First-principles data

Calculations on OH/Nb(110), clean surface (coverage 0.81 per nm², intact) with vdW-DF2 yield a shortest O-Nb bond length between adsorbate and surface of 2.27 Å.